Computed values

The reaction O-Mn(iPr-amd)* + H2O → O-Mn(OH)* + HiPr-amd (co-reactant's ligand exchange; following O-H* + Mn(iPr-amd)2 → O-Mn(iPr-amd)* + HiPr-amd; the grafted Mn is bonded to one O and one OH of the surface; iPr-amd = N,N'-diisopropylacetamidinato) on α-cristobalite SiO2(101) with 4.9 single silanols per nm² (1.63 nm² cell) was studied in RPBE//r²SCAN+rVV10 (remark: not checked against measurements), where its pre-reaction adsorption energy, negative when bound equals -0.34 eV, its energy of reaction between isolated reactants and isolated products equals -0.18 eV, its energy of reaction from isolated reactants to isolated products, at the best site identified equals -0.26 eV, its ΔE_rxn from the separated reactants to the adsorbed products, prior to desorption equals -0.71 eV and its desorption energy E_des (gaseous product) equals 0.52 eV.
The etch step (*Si)(*SiH)2Si• + HBr(g) → (*Si)(*SiH)2SiBr + H(g) (the dangling bond taking Br from HBr) on H/Si(110) at a coverage of one H on every top-layer Si atom (1.25 nm² cell) was studied in RPBE//r²SCAN+rVV10 (remark: not checked against measurements), where its initial-state adsorption energy Ead (negative for binding) equals -0.03 eV, its E(separated products) − E(separated reactants) equals 0.67 eV, its ΔE (separated reactants → adsorbed products) equals 0.67 eV and its desorption energy E_des of the volatile product equals 0.00 eV.